Calculated properties

transition-state theory on HSE06-D3(BJ)//r²SCAN+rVV10 gives the reaction O-H* + HfCpCl3 → O-HfCl3* + CpH (HfCpCl3 = trichloro(cyclopentadienyl)hafnium) at a full inhibitor layer of bis(dimethylamino)dimethylsilane (bound by SiMe2(NMe2)2 + H* → SiC4H12N* + C2H7N; 2.1 per nm²) on amorphous SiO2 surface bearing 4.1 OH groups per nm² (1.45 nm² cell, gas at 10 Pa) (remark: not checked against measurements; an unconfirmed saddle; one patch of a glass that a learned potential made; the slab has a lower form; with estimated vibrations) a log10 of the surface reaction rate constant relative to the adsorbed state, k in s⁻¹, T = 250 °C of -9.4.

transition-state theory on r²SCAN+rVV10 (no better than guessing on published processes) predicts that the initial uptake of tricarbonyl(cycloheptatriene)molybdenum after the inhibitor 3-hexyne (100 Pa; a layer with a one-molecule gap in each cell wherever it stays) on pristine Mo(110) compared to a-SiO2 with a surface OH density of 4.1 per nm² (precursor at 10 Pa) (remark: this method missed its lab check on sticking probabilities; first steps on ideal surfaces, not a film's selectivity; one patch of a glass that a learned potential made; the slab has a lower form; this approach missed its lab check on selectivity; uptake on Mo(110) is rough; uptake on SiO2 may be too low) has a log10(R_Mo(110)/R_SiO2) for uptake at 150 °C of 6.4.

r²SCAN+rVV10 on rescaled rev-vdW-DF2 geometries predicts that Ag in place of one Mo atom 2.1 Å below the Mo(110) surface (remark: the same calculation in rev-vdW-DF2 missed its lab check on pure metals) has a formation energy of substitutional Ag on the Mo site (referenced to the elemental solids) of 2.09 eV and a seg. energy (ref. like site at depth 4.4 Å, negative favors this site) of 0.09 eV.

scalar-relativistic r²SCAN predicts that an isolated pair of neutral Ne and Cr atoms (lowest electronic state found) has an E(HOMO) at a distance of 0.9 Å of -4.14 eV, an E(HOMO) at a distance of 1 Å of -3.95 eV, an E(HOMO) at a distance of 1.1 Å of -3.79 eV, an E(HOMO) at a distance of 1.2 Å of -3.68 eV, an E(HOMO) at a distance of 1.3 Å of -3.61 eV and an E(HOMO) at a distance of 1.4 Å of -3.56 eV.

rev-vdW-DF2 gives the dissociation of adsorbed Si3H8 into adsorbed SiH3SiHSiH3 and H on Ni/Si-terminated NiSi(010) (b < a < c setting) (remark: this method missed its lab check; an adsorbate has partly split; further bonds break past the saddle) a barrier height from the adsorbed reactant to the transition state of 0.19 eV.

r²SCAN+rVV10 with PBEsol's Born charges and ε∞ gives In/Ta co-substituted rutile TiO2 (1 In and 1 Ta per 8 f.u., each replacing one Ti) (lowest arrangement found, stress-free, space group P1, the ideal rutile cell's axes a ≤ b, single domain at 0 K and fixed strain) (remark: this method missed its lab check; a very soft mode makes the permittivity uncertain along one axis; functionals give different space groups; the cell is polar, so this may be a frozen ferroelectric's response; undoped rutile TiO2 comes out much too soft) a smallest principal value of the zero-frequency dielectric tensor of 114, an intermediate principal value of the static permittivity tensor of 132 and a highest principal value of the static permittivity tensor of 1060.

HSE06 predicts that the complex formed by N substituting for O and N substituting for O in m-HfO2 (charge +2, spin 1, on the O site with 3 Hf at a mean 2.08 Å and the O site with 3 Hf at a mean 2.08 Å, about C1 symmetry, nucleus: Hf with 5 O at 2.01 to 2.16 Å and 2 N at 2.22 to 2.35 Å, 2.22 Å from the atom with the most spin) has a Voronoi atomic spin population ρ of 0.078 electrons, a p contribution to the site's PAW-sphere spin magnetisation of 0.004 electrons and a d contribution to the site's PAW-sphere spin magnetisation of 0.063 electrons.

LDA on r²SCAN+rVV10 geometries gives a shorted capacitor of polar (Pca21) HfO2 (001) between Au(111) electrodes (8 cation planes thick, fcc Au strained to fit the film, abrupt single-domain model, polarization counted from cubic fluorite) (remark: the same calculation in r2SCAN+rVV10 missed its lab check; an electrode reconstructed; includes any change in the interface's bonding) a change in the interfacial barrier E_C − E_F on ferroelectric switching (P away from minus toward the electrode) of 0.03 eV.

LDA gives the Ruddlesden–Popper (RP) compound Ca3Ti2O7 ((001) film at 0% biaxial strain, space group Cmc21, the ideal Ruddlesden-Popper cell's axes a ≤ b, single domain at 0 K and fixed strain) (remark: the same calculation in r2SCAN+rVV10 missed its lab check; the cell is polar, so this may be a frozen ferroelectric's response) a smallest principal value of the zero-frequency dielectric tensor of 24.7, an intermediate principal value of the static permittivity tensor of 75.5 and a highest principal value of the static permittivity tensor of 83.7.

ωB97M-V//ωB97X-D3(BJ) gives gaseous Si(OtBu)2 (name: bis(tert-butoxo)silicon) a GS spin multiplicity of 1.

DD-RSH-CAM predicts that Y substituting for Be in wurtzite BeO [P6_3mc] (remark: the host's gap may be too wide; the carriers may be the host's own; this method missed its lab check) has a (1+/0) charge transition level above the VBM of 9.16 eV and a (1+/0) charge transition level below the CBM of 2.52 eV.

BEEF-vdW on rev-vdW-DF2 geometries gives an ordered monolayer of the phosphonic acid C12H27O3P (R-PO(OH)2 → RPO3H* + ½ H2, R = dodecyl) on bare Ag(111) substrate (4.63 molecules per nm², 1 per cell) (remark: this kind of calculation missed its lab check; such changes were mostly too negative) an overlayer-induced change in work function ΔW of -0.57 eV.

RPBE on r²SCAN+rVV10 geometries predicts that a shorted metal-insulator-metal capacitor with WSi2(110) electrodes and a wurtzite GaN(0001) dielectric (8 cation planes thick, tetragonal WSi2 strained to fit the film, abrupt single-domain model) (remark: the same calculation in r2SCAN+rVV10 missed its lab check; the electrode is strained by up to 6.1%; an electrode reconstructed; includes any change in the interface's bonding) has a change in the interfacial barrier E_C − E_F on ferroelectric switching (P away from minus toward the electrode) of -0.86 eV.

harmonic transition-state theory on r²SCAN+rVV10//rev-vdW-DF2 predicts that the reaction SiH4* + Br* → SiH3* + HBr* on Si-terminated tetragonal MoSi2(112) (remark: the same calculation in rev-vdW-DF2 missed its lab check on barriers) has a log10 of the forward rate coefficient in s⁻¹ per surface site at 200 °C, for unit coverages of the reactants of -2.8, a log10 of the forward rate coefficient in s⁻¹ per surface site at 300 °C, for unit coverages of the reactants of -0.3, a log10 of the forward rate coefficient in s⁻¹ per surface site at 400 °C, for unit coverages of the reactants of 1.4 and a log₁₀(k_−1/s⁻¹), reverse step, per site with θ = 1 for each reacting adsorbate, T = 300 °C of 6.3.

r²SCAN-D4//ωB97X-D3(BJ) gives the gas-phase dissociative electron attachment e⁻ + tBuF → tBu + F⁻ (parent molecule: tert-butyl fluoride) (remark: not checked against measurements) a thermodynamic energy threshold E_thr at 0 K of 1.46 eV.

RPBE on r²SCAN geometries predicts that hafnium replacing aluminum at the fault corresponding to the peak of the [001](110) GSFE curve of RuAl [Pm-3m] (remark: not checked against measurements; the reference site may not be converged; the straight path's top, though a path that relaxes sideways is lower) has a segregation energy at the site closest to the fault plane (negative = bound) of 0.278 eV and a minimum segregation energy among sites near the fault, negative if attractive of -0.003 eV.